r2SCAN+rVV10 run on 4H-SiC(0001) with bilayer-height steps and H termination away from the reaction site, reaction Si2H6(g) → SiH3* + SiH3* (dissociative adsorption; SiH3 goes to the C atom and SiH3 to the Si atom) at an atom of a step's edge and a top atom bonded to it (bare C and bare Si), lateral cell area of 2.62 nm² finished: Si-C internuclear distance across the new bond in the optimized product structure = 1.91 Å, bond distance of the new Si-Si bond in the product state = 2.39 Å
optB88-vdW//rev-vdW-DF2 run on CH₂C(CH)CH₂(ads) on Mo(111) (remark: the same calculation in rev-vdW-DF2 missed its lab check) finished: formation energy referenced to gas-phase CH₄ and H₂ = 2.84 eV
r2SCAN-D4//ωB97X-D3(BJ) run on gas-phase dissociative ionization e⁻ + HfCp(OH)3 → Hf(OH)3 + Cp⁺ + 2 e⁻ (remark: not checked against measurements) finished: thermochemical onset at 0 K = 12.15 eV
DFT (r2SCAN) run on hcp-Zr symmetric tilt GB, GB plane (10-15), tilt axis [1-210] (remark: not checked against measurements; r2SCAN puts another bulk phase lower; may depend on the cell's size) finished: work of separation W_sep to relaxed, clean crystal surfaces = 2.98 J m⁻²
HSE06-D3//r2SCAN+rVV10 run on SiH₄ on the (100)-(2×1) face of diamond with one H per dimer atom, associative (non-dissociative) adsorption at 0.99 nm⁻² (remark: not checked against measurements) finished: adsorption energy, negative when adsorption is favourable = -0.21 eV
HSE06 on r2SCAN geometries run on amorphous InGaZnO4 (cooled at 270 K/ps), In atom (bonded to 5 O and 1 H; to 6 O without the defect; 2.31 Å from the defect) at an O vacancy holding two H (charge 0; as two H on metals; the missing O was bonded to 2 In, 1 Ga and 1 Zn; nearest metals Ga at 1.8 Å, In at 2.2 Å, In at 2.3 Å, Zn at 2.3 Å and In at 3.6 Å) (remark: such values missed their lab check, which had only other elements; a learned potential made the glass) finished: ¹¹⁵In nuclear quadrupole coupling constant (C_Q) = 237 MHz
HSE06 on r2SCAN geometries run on amorphous GaZnO_x (Ga/Zn = 1/2), Zn atom (neighbours O at 1.90, 1.91, 2.04 and 2.06 Å; nearest metal Zn at 2.65 Å; 3.97 Å from the defect) at an O vacancy holding one H (charge 0; as H on metal; the missing O was bonded to 2 Ga and 2 Zn; nearest metals Ga at 1.8 Å, Zn at 2.6 Å, Zn at 2.8 Å, Zn at 3.3 Å and Ga at 3.4 Å) (remark: not checked against measurements; a learned potential made the glass; the isotropic part lacks core polarization; this form is never the stable one in HSE06) finished: A_iso(⁶⁷Zn) = 6.0 MHz, ⁶⁷Zn hyperfine coupling A_xx (smallest-magnitude principal value) = 5.4 MHz, ⁶⁷Zn hyperfine principal value (intermediate in magnitude) = 5.5 MHz, largest-magnitude principal value of the ⁶⁷Zn hyperfine tensor = 7.1 MHz
LAK + Landauer transport run on the Σ5 (310)[001] symmetric tilt grain boundary in L12 Al3Sc (remark: the same calculation in r2SCAN missed its lab check on pure metals' clean boundaries) finished: area-specific resistance = 1.81 fΩ m², average probability of electron reflection = 51.1 %, areal Landauer conductance = 0.2823 ×10¹⁵ S/m²
PBE0-D3(BJ) on r2SCAN+rVV10 geometries run on amorphous SiO₂ with one OH group per six Si atoms (Si₃₆O₇₅H₆ model), one HCl molecule, one amorphous cell, at its Si10O10 ring bottleneck, nearest atom 0.68 Å from the center in the gas-free matrix, minimum penetrant–matrix distance H–O 1.56 Å (remark: not checked against measurements; the glass is a bond-switching model; the top is approximate, as no saddle converged) finished: E_TS − E_gas for permeation (TS: highest point of the easiest path through the glass, gas: free-gas reference state) = 1.74 eV, overall diffusion barrier along the optimal minimum-energy path (MEP) through the glass, referenced to the lowest-energy site = 2.17 eV
transition-state theory on r2SCAN on r2SCAN+rVV10 geometries run on low-density amorphous form of SiO₂, one CH4 molecule (remark: not checked against measurements; the glass is a bond-switching model; uncertain by an order of magnitude or more; a real film may be far more permeable) finished: base-10 logarithm of the dilute-gas permeability P in mol/(m s Pa) at 25 °C, median across 5 cells = -21.0, base-10 logarithm of the dilute-gas permeability P in mol/(m s Pa) at 200 °C, median across 5 cells = -18.5, base-10 logarithm of the dilute-gas permeability P in mol/(m s Pa) at 400 °C, median across 5 cells = -17.1, base-10 logarithm of the dilute-gas permeability P in mol/(m s Pa) at 900 °C, median across 5 cells = -15.6
r2SCAN+rVV10//rev-vdW-DF2 run on hydrogen loss from adsorbed NH₃ (NH₃* → NH₂* + H*) on the Ir(111) slab carrying 1.2 preadsorbed C5H4Me groups per nm², lateral cell area: 1.61 nm² (remark: the same calculation in rev-vdW-DF2 missed its lab check on clean surfaces' barriers; any barrier to entering the layer is left out) finished: E_TS − E(gas-phase reactant) = 0.09 eV
HISS run on interstitially incorporated O₂ molecule in amorphous gallium-zinc oxide (Ga:Zn molar ratio of 1:5), at a site beside a void where it rests at charge 0 as a triplet O2 molecule, with O bonded to Zn at 2.29 Å, and O bonded to Zn at 2.44 Å, Fermi level at the conduction band minimum, against O2 gas (remark: a learned potential made the glass; not checked against measurements, and a related check on crystals missed; without dispersion; one site in one model) finished: formation energy in charge state 0 = 1.29 eV, formation energy in charge state -1 = -0.01 eV